{"compound": "C7H9BrCuN", "space_group": "C2/c, monoclinic", "system": "(110) surface plane, outermost layer half a plane of H, subsurface H (out of CH), CH (out of C2H), H, H, half a plane of C, C, C (out of C2H), C (out of CH), 3 H, C, half a plane of H and C, from the bulk band edges", "method": "r2SCAN+rVV10", "ionization potential [eV]": 3.34}
{"compound": "Mg2Cd2Te3Se", "space_group": "C2, monoclinic", "system": "(11-1) surface plane, outermost layer MgCdTeSe, subsurface CdTe, from the bulk band edges", "method": "HSE06 hybrid DFT", "ionization potential [eV]": 6.17}
{"compound": "AgAuS4", "space_group": "P2/c, monoclinic", "system": "(102) surface plane, outermost layer 2 S, subsurface AgAu, from the bulk band edges", "method": "HSE06 hybrid DFT", "ionization potential [eV]": 6.07}
{"compound": "Tl3AsO4", "space_group": "P63, hexagonal", "system": "(10-10) surface plane, outermost layer Tl, subsurface O and Tl, from the bulk band edges", "method": "r2SCAN meta-GGA", "ionization potential [eV]": 5.53}
{"compound": "SrAl12O19", "space_group": "P63/mmc", "system": "(10-10) surface, ending in Sr (out of SrAl6O2) over O, half a plane of O, Al6O2 (out of SrAl6O2) and 2 O, from the bulk band edges", "method": "HSE06 hybrid DFT", "ionization potential [eV]": 7.15}
{"compound": "NdSBr", "space_group": "P21/c, monoclinic", "system": "(10-1) surface plane, outermost layer Br, subsurface Nd, from the bulk band edges", "method": "HSE06 hybrid DFT", "remark": "4f levels left out", "ionization potential [eV]": 6.48}
{"compound": "SrGeWO6", "space_group": "P312", "system": "(0001) surface, ending in half a plane of Sr over 3 O, from the bulk band edges", "method": "HSE06 hybrid DFT", "ionization potential [eV]": 5.60}
{"compound": "Ca2Ge3O8", "space_group": "C2/m, monoclinic", "system": "(31-1) surface plane, outermost layer 2 O, subsurface Ge, from the bulk band edges", "method": "r2SCAN meta-GGA", "ionization potential [eV]": 7.11}